Computed values

compound & space group & case & theory & net atomic charge of K from Bader analysis, defect charge state +1 [e] \\
\hline
rutile GeO2 & P42/mnm & interstitial K & r²SCAN & 0.67 \\